Task: estimate the HISS result for a V_O–N complex near the o-HfO₂(100)/a-SiO₂ interface (in o-HfO₂, 0.7 Å away from interface 1) (remark: one site in one model; a lower state of another sort isn't counted; the defect moves or rebonds away from this site; includes a wider rearrangement of the stack; its depth differs with its charge; not checked against measurements).
Answer: binding energy (positive if bound) relative to a free N atom (Fermi level at the VBM of orthorhombic HfO2) 9.16 eV

Task: estimate the HISS result for the (Vac_Hf + W_Hf) complex in monoclinic hafnium(IV) oxide (overall spin moment 0 μB when the defect charge is 0, 1 μB when it is -1) (remark: one charge is never the lowest (negative U); the host also self-traps holes; such values missed their lab check).
Answer: vertical optical ionization energy, hole to the valence band, initial charge state 0 5.10 eV